Calculated properties

r2SCAN predicts that Ni<sub>3</sub>Ge [P6<sub>3</sub>/mmc] (-2.4% uniaxial strain along [1-100]) has a lattice constant a of 4.945 Å, a lattice constant c of 4.062 Å, a density of 9.442 g/cm³, a mean distance to the nearest neighbour of 2.460 Å, a shortest distance from Ni to its first shell of neighbours of 2.459 Å and a longest distance from Ni to its first shell of neighbours of 2.538 Å.
LDA predicts that trichromium silicide [Pm-3n] (-3% biaxial strain in the (111) plane) has a density of states within about 0.2 eV of the Fermi level of 0.644 states/eV per atom.